Task: estimate the r2SCAN+SOC result for a neutral C interstitial in TaRu3Si2 (P4/mmm) (24-atom cell, from the pure elements) (remark: doubtful: it includes the strain energy of another functional's geometry).
Answer: formation enthalpy -0.56 eV